First-principles data

At the r2SCAN level, Li₃BrF₂ (space group I4/mmm, tetragonal) shows a pure quadrupole resonance frequency of ⁷Li of 0.081 MHz and a ⁷Li quadrupolar coupling constant of 0.162 MHz.

According to r2SCAN, Na₂TaNbS₄ (space group P-6m2, hexagonal) has a net magnetization of 0.0 μB per atom.